{"compound": "MgAu3In5", "space_group": "C2/c", "method": "r2SCAN", "unscreened plasma frequency [eV]": 5.92, "√⟨v_F²⟩ [×10⁵ m/s]": 10.0, "ρ·λ [×10⁻¹⁶ Ω m²]": 14.9, "smallest intraband plasma frequency [eV]": 5.81, "maximum plasma frequency [eV]": 6.14, "best-axis ρλ [×10⁻¹⁶ Ω m²]": 14.3}
{"compound": "LaMgIn2", "space_group": "Cmcm", "method": "r2SCAN", "La 5d contribution to N(EF) in states per eV per La atom": 0.91, "La 4f contribution to N(EF) in states per eV per La atom": 0.11, "In 5s contribution to N(EF) in states per eV per In atom": 0.077, "In 5p contribution to N(EF) in states per eV per In atom": 0.39}
{"compound": "Ca2Mg3Ag", "space_group": "P63/mmc", "method": "r2SCAN", "Vzz(Ca) [×10²¹ V/m²]": 0.15, "asymmetry parameter η of the Ca EFG tensor": 0.00, "modulus of the calcium nuclear quadrupole coupling e²Qq/h [MHz]": 0.147, "highest pure quadrupole resonance frequency of calcium [MHz]": 0.032, "Vzz(Mg) [×10²¹ V/m²]": -0.20, "asymmetry parameter η of the Mg EFG tensor": 0.70}
{"compound": "CsYMnBr6", "space_group": "P312", "method": "r2SCAN+U+rVV10", "formation energy from the elements [eV atom⁻¹]": -1.8}
{"compound": "NbNi2Ir", "space_group": "P4/mmm", "method": "r2SCAN", "average partial charge on niobium by Bader partitioning [e]": 1.44, "average partial charge on nickel by Bader partitioning [e]": -0.19, "average partial charge on iridium by Bader partitioning [e]": -1.05}
{"compound": "Ba3SrF8", "space_group": "I4/mmm", "method": "r2SCAN", "effective hole mass parallel to the ab plane [m₀]": 5.1, "hole eff. mass (c direction) [m₀]": 4.9}
{"compound": "Zr6InSn", "space_group": "P-6m2", "method": "r2SCAN", "average interband ε₂ between 800 and 2500 nm": 50}
{"compound": "Sr4Au9In13", "space_group": "P-6m2", "method": "r2SCAN", "Au 5d orbital occupancy per atom": 9.6, "occupied Au 5d band centre relative to EF [eV]": -4.97, "In 5s orbital occupancy per atom": 1.3, "occupied In 5s band centre relative to EF [eV]": -5.55, "In 5p orbital occupancy per atom": 2.3, "occupied In 5p band centre relative to EF [eV]": -3.22}
{"compound": "Ca3Mg7Al2", "space_group": "R-3m", "method": "r2SCAN", "density of electronic states at εF [per eV per atom]": 0.50}
{"compound": "iron phosphate", "space_group": "I-4", "method": "r2SCAN+U", "calculated min. direct gap [eV]": 3.34}
{"compound": "Ca5Co2Sc2O12", "space_group": "C2", "method": "r2SCAN+U", "ΔE to next VB (same spin) [eV]": 0.02}
{"compound": "Rb3Ce2MgS6", "space_group": "C2/m", "method": "r2SCAN+rVV10", "calculated bandgap energy [eV]": 0.0}
{"compound": "Ca3Mg4In4", "space_group": "Immm", "method": "r2SCAN", "density of electronic states at εF [per eV per atom]": 0.49}
{"compound": "Ir6Ga3Sn2B2", "space_group": "P-62m", "method": "r2SCAN", "average partial charge on iridium by Bader partitioning [e]": -0.77, "average partial charge on gallium by Bader partitioning [e]": 0.78, "average partial charge on tin by Bader partitioning [e]": 0.90, "average partial charge on boron by Bader partitioning [e]": 0.23}
{"compound": "Li5NiMn2O8", "space_group": "C2/m", "method": "r2SCAN+U", "hole effective mass at 13° from the c axis [m₀]": 1.3, "hole effective mass along b [m₀]": 1.3, "hole effective mass at 13° from the normal to the bc plane [m₀]": 2.9}
{"compound": "Ag2PO4", "space_group": "P2_1/m", "method": "HSE06", "calculated bandgap Eg for a single spin orientation [eV]": 3.61}
{"compound": "Na3Ba2EuBiSb2", "space_group": "Amm2", "method": "r2SCAN+rVV10 shifted to the HSE06 gap", "n(0)": 2.82, "electronic dielectric constant": 7.96, "n(589 nm)": 3.17, "long-wavelength Δn": 0.087, "Δn at 589 nm": 0.076, "direct-transition absorption onset at α = 1 × 10⁴ cm⁻¹ [eV]": 1.18}
{"compound": "LaAu9In2", "space_group": "R-3m", "method": "r2SCAN", "unscreened plasma frequency [eV]": 4.06, "√⟨v_F²⟩ [×10⁵ m/s]": 5.58, "ρ·λ [×10⁻¹⁶ Ω m²]": 18.2, "smallest intraband plasma frequency [eV]": 3.93, "maximum plasma frequency [eV]": 4.31, "best-axis ρλ [×10⁻¹⁶ Ω m²]": 16.0}
{"compound": "Hf4ON", "space_group": "I4_1md", "method": "r2SCAN", "mean atoms-in-molecules (AIM) basin volume for Hf [Å³]": 17.7, "mean atoms-in-molecules (AIM) basin volume for O [Å³]": 10.0, "mean atoms-in-molecules (AIM) basin volume for N [Å³]": 11.4}
{"compound": "Ti6Sb2P", "space_group": "P-62m", "method": "r2SCAN", "P 3p orbital occupancy per atom": 3.8, "occupied P 3p band centre relative to EF [eV]": -4.70}
{"compound": "KAg2ZnF5", "space_group": "Immm", "method": "r2SCAN shifted to the HSE06 gap", "direct-transition absorption onset at α = 1 × 10⁴ cm⁻¹ [eV]": 4.42, "calculated excess of the optical onset over the energy gap [eV]": 1.02, "direct-transition absorption onset at α = 10 × 10⁴ cm⁻¹ [eV]": 6.26, "coefficient of direct absorption for 589 nm light [per μm]": 0.00, "theoretical maximum power conversion efficiency of a 0.5 μm thick solar cell from direct absorption [%]": 0.0}
{"compound": "YHfCu2Ga2", "space_group": "P-6m2", "method": "r2SCAN", "modulus of elasticity in shear [GPa]": 66.5, "elastic modulus (E) [GPa]": 165, "lateral contraction ratio ν": 0.24, "density [g/cc]": 8.36, "bulk modulus (K) [GPa]": 105, "universal elastic anisotropy index": 0.22}
{"compound": "GdCo3Ga2", "space_group": "P6/mmm", "method": "r2SCAN", "mean atoms-in-molecules (AIM) basin volume for Gd [Å³]": 16.9, "mean atoms-in-molecules (AIM) basin volume for Co [Å³]": 14.1, "mean atoms-in-molecules (AIM) basin volume for Ga [Å³]": 15.3}
{"compound": "MgGaCrO4", "space_group": "P4_122", "method": "r2SCAN+U", "in-plane (ab) electron effective mass [m₀]": 2.3, "electron effective mass along the c axis [m₀]": 6.0}
{"compound": "TiFePt2", "space_group": "P4/mmm", "method": "r2SCAN", "mean atomic volume [Å^3/atom]": 14}
{"compound": "SrUBr6", "space_group": "C2/c", "method": "r2SCAN+rVV10", "U–Br nearest-neighbor distance [Å]": 2.77, "Sr–Br nearest-neighbor distance [Å]": 3.02}
{"compound": "Rb3K2IO6", "space_group": "C2/m", "method": "r2SCAN", "C11 [GPa]": 78.8, "C12 [GPa]": 28.0, "C13 [GPa]": 22.5, "C22 [GPa]": 74.6, "C23 [GPa]": 10.6, "C33 [GPa]": 90.6}
{"compound": "YPtZn2Al", "space_group": "Imm2", "method": "r2SCAN", "Pt–Al nearest-neighbor distance [Å]": 2.50, "Pt–Zn nearest-neighbor distance [Å]": 2.51, "NN Zn–Zn separation [Å]": 2.52, "Y–Pt nearest-neighbor distance [Å]": 3.08}
{"compound": "Ni3Pt", "space_group": "Pnma", "method": "r2SCAN", "net magnetization [μB per atom]": 0.7, "expt.": "Ni0.75Pt0.25 (alloy): saturation moment per atom 0.44 μB"}
{"compound": "Cd2SnCl8", "space_group": "I-42m", "method": "r2SCAN+rVV10", "energy above hull (E_hull) [meV/atom]": 68, "cohesive energy (E_coh) [eV atom⁻¹]": 2.76, "density [g/cc]": 3.24, "formation energy with SOC [eV atom⁻¹]": -1.247}
{"compound": "CsCrH4", "space_group": "C2/m", "method": "r2SCAN", "mean atomic volume [Å^3/atom]": 16}
{"compound": "Y2Ni12P7", "space_group": "P-6", "method": "r2SCAN", "450 nm reflectance [%]": 40, "550 nm reflectance [%]": 46, "633 nm reflectance [%]": 49, "650 nm reflectance [%]": 49}